Simulation summary

Task: estimate the N12 result for the Si₃C(112̄0) surface [P6̄m2] (8.5 Å film) (remark: doubtful: it includes the strain energy of another functional's geometry).
Answer: γ_surf 0.38 J/m^2

Task: estimate the HSE result for Y₂OS₂ [P2₁/c].
Answer: calculated E_gap 3.58 eV

Task: estimate the HSE result for Cs₂CdGeSO₃ [P1].
Answer: crystallographic density Dx 4.819 g/cm³, mean NN distance 2.188 Å, a 6.161 Å, length of lattice vector b 6.242 Å, unit cell dimension c 6.428 Å and avg. NN distance (O) 1.753 Å

Task: estimate the rVV10 result for a 2D form of AgAuCl₄ [C2/c] (1 layer).
Answer: effective mass of electrons 2.45 m₀

Q: What does PET-OMAD-S (machine-learned potential) give for a neutral Si vacancy (site 10 of 13) in Ge₂Si₁₃C [Cm] (32-atom cell, from the pure elements) (remark: doubtful: a label or description may not fit the structure that was computed)?
A: The formation energy is 2.28 eV.

Task: estimate the HISS+SOC result for the (001) surface of CsAu2F7 [C2/c] (6.3 Å film) (remark: doubtful: it includes the strain energy of another functional's geometry).
Answer: γ_surf 0.07 J/m^2

Q: What does HISS give for a (001) film of Hf2IrPd (about 9 Å thick (on the ordered crystal's own axes), with Ni for the outermost Ir)?
A: The mean density of states in a window of roughly ±0.2 eV centred on EF is 0.605 states/eV per atom.

Task: estimate the GGA-PBEsol result for a neutral S vacancy (site 2 of 2) in Y8C3NS4 [R-3m] (32-atom cell).
Answer: mean density of states in a window of roughly ±0.4 eV centred on EF 0.238 states/eV per atom

Q: What does r²SCAN give for ordered NaBr₀.₂₅I₀.₇₅ [Pm3̄m]?
A: The calculated largest energy gap near the Fermi level is 4.542 eV and the calculated HOMO-LUMO gap is 4.542 eV.

Task: estimate the HSE result for Sc substituting for La in La3TiBi5 [P63/mcm] (1 in 12).
Answer: substitution energy 1.50 eV

Task: estimate the GGA-PBEsol result for Hg incorporated on the Au sublattice (site 2 of 3) in Au₃Cu [C2/m] (1 in 24).
Answer: mean density of states in a window of roughly ±0.4 eV centred on EF 0.312 states/eV per atom

Q: What does r²SCAN give for HfSc₈Ge₃N₃ [Cm] (middle pair)?
A: The mean density of states in a window of roughly ±0.4 eV centred on EF is 0.587 states/eV per atom.

Q: What does r²SCAN give for the Y₂GaTe(001) surface [Cmcm] (4.1 Å film)?
A: The mean NN distance is 2.845 Å, the slab thickness between the outermost nuclei is 3.061 Å and the shortest interatomic distance d_min is 2.584 Å.

Q: What does GGA-PBEsol give for Cs₄Cu₃NiAs₄ [P1]?
A: The magnetization M is 0.03 μB/atom.

Task: estimate the r²SCAN result for a (110)-cut slab of CdSiSb₂ (about 9 Å thick (on the ordered crystal's own axes)).
Answer: ionization potential (IP) 4.83 eV

Task: estimate the GGA-PBEsol result for a neutral Li antisite on the Ge site in Li₂CoGeS₄ [Pc] (32-atom cell, from the pure elements).
Answer: formation energy 1.33 eV

Task: estimate the DFT-LDA result for Ca₂Cu₃NiAs₄ [P4̄m2].
Answer: mean density of states in a window of roughly ±0.4 eV centred on EF 0.386 states/eV per atom

Q: What does r²SCAN+SOC give for Au5Cu3Sn8 [P3m1]?
A: The mean density of states in a window of roughly ±0.4 eV centred on EF is 0.329 states/eV per atom.

Q: What does SevenNet-l3i5 (machine-learned potential) give for Ba₂CuZn [P6₃/mmc]?
A: The ΔHf is -0.22 eV per atom.

Q: What does HISS give for a (010) film of CaAgGe2 (about 8 Å thick (on the ordered crystal's own axes), with Au for the outermost Ag)?
A: The mean density of states in a window of roughly ±0.2 eV centred on EF is 0.387 states/eV per atom.

Q: What does GGA-PBEsol give for Sb incorporated on the As sublattice (site 3 of 3) in Ba₂Au₃CuAs₄ [C222] (1 in 12)?
A: The substitution energy is -0.10 eV.

Task: estimate the HSE result for rutile-type RuO₂.
Answer: mean density of states in a window of roughly ±0.4 eV centred on EF 0.232 states/eV per atom

Q: What does r²SCAN give for BaCoGa₄ [Pmma]?
A: The mean density of states in a window of roughly ±0.4 eV centred on EF is 0.450 states/eV per atom.

Q: What does TM give for CuAuSn [F4̄3m]?
A: The mean density of states in a window of roughly ±0.2 eV centred on EF is 0.347 states/eV per atom and the mean Fermi speed is 11.95 10⁵ m/s.

Q: What does HISS give for the Eu₂O₂S(101̄1) surface [P3̄m1] (8.9 Å film) (remark: doubtful: it includes the strain energy of another functional's geometry)?
A: The γ_surf is 1.74 J/m^2.

Q: What does HSEsol give for the CoNiCu₃Al₅(110) surface [P4mm] (6.2 Å film)?
A: The calculated E_gap is 0.00 eV.

Q: What does vdW-DF3-opt1 give for the NbRu₅(100) surface [Cmmm] (7.6 Å film)?
A: The electron work function is 4.81 eV.

Q: What does GGA-PBEsol give for the fluorite PaO₂(110) surface (9.5 Å film)?
A: The electron work function is 2.13 eV.

Q: What does HSE give for ordered TiTa₂.₅Nb₀.₅ [I4/mmm]?
A: The mean density of states in a window of roughly ±0.4 eV centred on EF is 1.217 states/eV per atom.

Task: estimate the PET-OMat-S+D3(BJ) (machine-learned potential) result for Ti3Br2Cl4 [P1].
Answer: bulk elastic modulus 33 GPa

Q: What does r²SCAN give for Gd₆AsO₈ [P3] (middle pair) (remark: doubtful: the cells may differ in a second way, such as a distortion that only some of them made, so their differences needn't come from the stated change)?
A: The pair interaction energy (negative = attractive) is -3.741 eV.

Q: What does r²SCAN give for the (10-10) surface of Mg3RhPt2In3 [P-62m] (6.7 Å film)?
A: The mean density of states in a window of roughly ±0.2 eV centred on EF is 0.485 states/eV per atom.